Calculated properties

Q: What does PBE give for elpasolite K2NaAlF6 (biaxially strained by -2% in the (111) plane) (remark: doubtful)?
A: The m_h* (harmonic average over directions) is 3.868 m_e.

Task: estimate the PBEsol result for C6 Ta5 Ti1 in Cmmm, orthorhombic (uniaxial strain ε = -0.75% along [100]) (remark: doubtful).
Answer: near-Fermi-level density of states (DOS, window half-width ≈ 0.4 eV) 0.302 states/eV per atom

Q: What does PBEsol give for H2 Li1 Mg1 in P4/mmm, tetragonal (P = 10 GPa)?
A: The volume is 9.5 Å³ per atom.

Q: What does PBEsol give for Ge1 Mg1 Ni4 in P-6m2, hexagonal?
A: The enthalpy of formation is -0.17 eV/atom.